DFT results

Calculations on the etch step (*O)3SiF + H2O(g) → (*O)2SiF(OH) + *OH (H2O breaking the Si-O back bond) on a-SiO<sub>2</sub> (4.1 F/nm²) (1.45 nm² slab cell, reaction at the Si with starting bonds of 1.56 Å to F and 1.61, 1.62 and 1.64 Å to O, of which the 1.62 Å one is cleaved) with r2SCAN+rVV10 (remark: one edge is a state of the slab's back; one patch of a glass that a learned potential made; one site of one small amorphous model; the surface is metastable, as it has a lower form) yield an E<sub>HOMO</sub> (slab, before reaction, vs. vacuum) of -8.84 eV and a LUMO level of the slab before the etch step (E<sub>vac</sub> = 0) of -2.35 eV.